Simulation summary

DFT-r2SCAN run on CaZnSn in P63/mmc finished: Zn NQCC (absolute value) = 28.1 MHz, highest ν_NQR(Zn) = 8.44 MHz, zz component of the Sn electric-field-gradient tensor in its principal axis system = -3.69 ×10²¹ V/m², EFG asymmetry parameter η at the Sn site = 0.00
DFT-r2SCAN run on NiScSi in Pnma, No. 62 finished: Ni NQCC (absolute value) = 9.12 MHz, highest ν_NQR(Ni) = 5.04 MHz, zz component of the Si electric-field-gradient tensor in its principal axis system = 2.12 ×10²¹ V/m², EFG asymmetry parameter η at the Si site = 0.52
DFT-r2SCAN run on Na3Cr3USe8 in R-3m finished: Cr NQCC (absolute value) = 5.03 MHz, highest ν_NQR(Cr) = 2.62 MHz
DFT-r2SCAN run on MnRu3Ga2 in Cmmm finished: Ga NQCC (absolute value) = 3.90 MHz, highest ν_NQR(Ga) = 1.98 MHz
DFT-r2SCAN run on Ni2EuP4 in Fddd, No. 70 finished: Ni NQCC (absolute value) = 7.40 MHz, highest ν_NQR(Ni) = 3.81 MHz, zz component of the P electric-field-gradient tensor in its principal axis system = 7.08 ×10²¹ V/m², EFG asymmetry parameter η at the P site = 0.88
DFT-r2SCAN run on Ir6RuMg in P4/mmm, No. 123 finished: Ru NQCC (absolute value) = 8.58 MHz, highest ν_NQR(Ru) = 2.57 MHz
DFT-r2SCAN run on BaYMgNbO6 in P1 finished: Nb NQCC (absolute value) = 14.5 MHz, highest ν_NQR(Nb) = 2.34 MHz
DFT-r2SCAN run on Pt2Mg3Sc3 in P-62m, No. 189 finished: Mg NQCC (absolute value) = 7.79 MHz, highest ν_NQR(Mg) = 2.10 MHz
r²SCAN+rVV10 run on AuK2Cl4 in P4/mmm, No. 123 finished: Cl NQCC (absolute value) = 32.8 MHz, highest ν_NQR(Cl) = 16.4 MHz
DFT-r2SCAN run on Ga4Ru2NiLa in R-3m, No. 166 finished: Ni NQCC (absolute value) = 2.90 MHz, highest ν_NQR(Ni) = 1.45 MHz
r²SCAN+rVV10 run on RhMgRbCl6 in P312, No. 149 finished: Cl NQCC (absolute value) = 34.3 MHz, highest ν_NQR(Cl) = 17.9 MHz
DFT-r2SCAN run on V2RuPd6 in C2/m finished: Ru NQCC (absolute value) = 50.4 MHz, highest ν_NQR(Ru) = 15.1 MHz
r²SCAN+rVV10 run on Zn3AsIBr2 in Pm, No. 6 finished: I NQCC (absolute value) = 445 MHz, highest ν_NQR(I) = 133 MHz
DFT-r2SCAN run on MoLa2C2 in P42/mnm, No. 136 finished: Mo NQCC (absolute value) = 4.55 MHz, highest ν_NQR(Mo) = 1.26 MHz
DFT-r2SCAN run on Cs2Pb(OH)6 in R-3 finished: H NQCC (absolute value) = 0.273 MHz, highest ν_NQR(H) = 0.208 MHz
DFT-r2SCAN run on RuNi2Zr3 in P4/mmm, No. 123 finished: Ru NQCC (absolute value) = 4.58 MHz, highest ν_NQR(Ru) = 1.37 MHz
DFT-r2SCAN run on ScNiAs2 in P4/nmm finished: Ni NQCC (absolute value) = 12.0 MHz, highest ν_NQR(Ni) = 5.98 MHz
DFT-r2SCAN run on Ga2Pt4MgLa in R-3m, No. 166 finished: Mg NQCC (absolute value) = 0.943 MHz, highest ν_NQR(Mg) = 0.283 MHz, zz component of the Ga electric-field-gradient tensor in its principal axis system = 6.01 ×10²¹ V/m², EFG asymmetry parameter η at the Ga site = 0.00, Ga NQCC (absolute value) = 24.8 MHz, highest ν_NQR(Ga) = 12.4 MHz
DFT-r2SCAN run on Hf4ScN5 in I4/m, No. 87 finished: Hf NQCC (absolute value) = 94.1 MHz, highest ν_NQR(Hf) = 19.9 MHz
DFT-r2SCAN run on Cs4KF5 in I4/m finished: K NQCC (absolute value) = 2.98 MHz, highest ν_NQR(K) = 1.49 MHz
r²SCAN+U+rVV10 run on Rb2Mo2O5(C2O4)2·2H2O in P21/c, No. 14 finished: Mo NQCC (absolute value) = 5.41 MHz, highest ν_NQR(Mo) = 1.50 MHz
DFT-r2SCAN run on MnHfGe in I4/mmm, No. 139 finished: Mn NQCC (absolute value) = 10.4 MHz, highest ν_NQR(Mn) = 2.96 MHz, zz component of the Ge electric-field-gradient tensor in its principal axis system = 1.68 ×10²¹ V/m², EFG asymmetry parameter η at the Ge site = 0.00, Ge NQCC (absolute value) = 7.95 MHz, highest ν_NQR(Ge) = 1.32 MHz
DFT-r2SCAN run on CaBa2O3 in P-3m1, No. 164 finished: Ca NQCC (absolute value) = 2.40 MHz, highest ν_NQR(Ca) = 0.515 MHz
DFT-r2SCAN run on NiCoY2Si4 in Amm2, No. 38 finished: Ni NQCC (absolute value) = 2.26 MHz, highest ν_NQR(Ni) = 1.14 MHz
DFT-r2SCAN run on K2LaBiO4 in P2/m finished: Bi NQCC (absolute value) = 75.6 MHz, highest ν_NQR(Bi) = 12.2 MHz
r²SCAN+U run on Np3K4RbO12 in I4/mmm, No. 139 finished: K NQCC (absolute value) = 2.15 MHz, highest ν_NQR(K) = 1.07 MHz
DFT-r2SCAN run on CuNb2As in P21/m, No. 11 finished: As NQCC (absolute value) = 11.6 MHz, highest ν_NQR(As) = 6.35 MHz
DFT-r2SCAN run on laurionite-type SrOHI finished: O NQCC (absolute value) = 8.13 MHz, highest ν_NQR(O) = 2.44 MHz, zz component of the H electric-field-gradient tensor in its principal axis system = 4.50 ×10²¹ V/m², EFG asymmetry parameter η at the H site = 0.01, H NQCC (absolute value) = 0.311 MHz, highest ν_NQR(H) = 0.234 MHz
DFT-r2SCAN run on Al3TiZr5 in P63/mcm, No. 193 finished: Al NQCC (absolute value) = 3.83 MHz, highest ν_NQR(Al) = 1.15 MHz
DFT-r2SCAN run on MoHf2Sb in P4/mmm, No. 123 finished: Mo NQCC (absolute value) = 6.56 MHz, highest ν_NQR(Mo) = 1.97 MHz, zz component of the Sb electric-field-gradient tensor in its principal axis system = 11.6 ×10²¹ V/m², EFG asymmetry parameter η at the Sb site = 0.00, Sb NQCC (absolute value) = 152 MHz, highest ν_NQR(Sb) = 45.7 MHz
r²SCAN+rVV10 run on C14H32B2MnO18 in P-1 finished: B NQCC (absolute value) = 3.01 MHz, highest ν_NQR(B) = 1.56 MHz
DFT-r2SCAN run on AlGaNi4Hf2 in P-3m1, No. 164 finished: Ga NQCC (absolute value) = 46.5 MHz, highest ν_NQR(Ga) = 23.3 MHz, zz component of the Al electric-field-gradient tensor in its principal axis system = 4.02 ×10²¹ V/m², EFG asymmetry parameter η at the Al site = 0.00, Al NQCC (absolute value) = 14.3 MHz, highest ν_NQR(Al) = 4.28 MHz